DFT results

Calculations on tetragonal W2VMo3Cr2 intermetallic (I4mm) with GGA-PBEsol yield an atomic volume of 14.1 Å^3/atom.
With PET-MAD-S 1.6 (machine-learned potential), we obtain for orthorhombic ordered AlAs0.5Sb0.5 (Pmn2_1) an atomic volume of 26.1 Å^3/atom.
With r²SCAN, we obtain for rhombohedral TiMo4 intermetallic (R-3m) an atomic volume of 15.6 Å^3/atom.
Calculations on trigonal LaAgZnAs2 (lanthanum silver zinc arsenide) (P3m1) with PET-MAD-S 1.6 (machine-learned potential) yield an atomic volume of 22.7 Å^3/atom.
With vdW-DF-cx, we obtain for monoclinic CsRb2InCl4 (cesium rubidium indium chloride) (P2/m) an atomic volume of 36.0 Å^3/atom.
Calculations on Hf6Al3CN2 (C2/m) with PET-OMAD-S (machine-learned potential) yield an atomic volume of 15.7 Å^3/atom.
With MACE-MPA-0 (machine-learned potential), we obtain for KMgCdInSe2S2 (C2) an atomic volume of 29.3 Å^3/atom.
Calculations on rhombohedral ordered HgSe0.4Te0.6 (R3m) with MACE-MPA-0+D3(BJ) (machine-learned potential) yield an atomic volume of 33.1 Å^3/atom.